Simulation summary

Task: estimate the r2SCAN result for S solute at a Σ7 (111) twist boundary in fcc Cu (one solute atom per 1.16 nm²) (remark: this method missed its lab check).
Answer: segregation energy at the preferred site with respect to the substitutional position in bulk Cu (negative = exothermic) -0.53 eV